Formula  Space group  System  Method  Remark  Result
Ag2Al2STe3  P1  -  HSE06 hybrid DFT  -  lattice parameter along the a axis 6.173 Å; unit-cell edge length b 6.291 Å; unit cell dimension c 7.215 Å; crystal density 5.041 g/cm3; mean nearest-neighbour distance 2.491 Å
GaCr7  I4/mmm, no. 139  -  DFT (PBEsol)  doubtful  lattice parameter along the a axis 4.036 Å; unit cell dimension c 11.45 Å; crystal density 7.727 g/cm3; mean nearest-neighbour distance 2.438 Å
WTiMoS6  P3m1  -  r2SCAN+D3(BJ)  -  lattice parameter along the a axis 3.217 Å; unit cell dimension c 18.25 Å; crystal density 5.280 g/cm3; mean nearest-neighbour distance 2.408 Å
HfZrO4 (HZO)  P-4m2, no. 115  -  DFT (PBEsol)  -  lattice parameter along the a axis 3.569 Å; unit cell dimension c 5.154 Å; crystal density 8.440 g/cm3; mean nearest-neighbour distance 2.067 Å; d_min(Zr–first shell) 2.073 Å; longest Zr–neighbour distance in the first coordination sphere 2.073 Å
Zr3TaMn8  R3m  no spin  DFT (PBEsol)  -  lattice parameter along the a axis 4.851 Å; unit cell dimension c 23.78 Å; crystal density 9.190 g/cm3; mean nearest-neighbour distance 2.547 Å
Pt7Nb6  R-3m, no. 166  -  r2SCAN meta-GGA  -  lattice parameter along the a axis 5.219 Å; unit cell dimension c 27.54 Å; crystal density 14.75 g/cm3; mean nearest-neighbour distance 2.680 Å
Au4Sn2BiSb  Fmmm  -  DFT (PBEsol)  -  lattice parameter along the a axis 8.040 Å; unit-cell edge length b 8.068 Å; unit cell dimension c 11.44 Å; crystal density 12.14 g/cm3; mean nearest-neighbour distance 2.827 Å
HfMnCu2S4  I-42m, no. 121  -  HSE06 hybrid DFT  -  lattice parameter along the a axis 7.871 Å; unit-cell edge length b 7.872 Å; unit cell dimension c 10.75 Å; crystal density 4.874 g/cm3; mean nearest-neighbour distance 2.365 Å; d_min(Hf–first shell) 2.405 Å